formula & system & method & remark & ¹⁷O quadrupole coupling constant (C_Q) [MHz] \\
\hline
amorphous InGaZnO4 of low density (5.53 g/cm³) & O atom (bonded to 2 In and 1 Zn; 3.94 Å from the defect) at interstitial H (charge +1; as a hydroxyl; nearest metals Zn at 2.5 Å, Ga at 2.7 Å, In at 2.8 Å, Zn at 2.9 Å and Zn at 3.0 Å) & LAK on r²SCAN geometries & such values missed their lab check; a learned potential made the glass & 4.59 \\
a-Ga$_{2}$O$_{3}$ & O atom (bonded to 3 Ga; 2.81 Å from the defect) at interstitial H (charge -1; as H on metal; nearest metals Ga at 1.6 Å, Ga at 1.9 Å, Ga at 2.8 Å, Ga at 2.9 Å and Ga at 2.9 Å) & HSE06 on r²SCAN geometries & such values missed their lab check; a learned potential made the glass; usually not the lowest form at this charge & 3.45 \\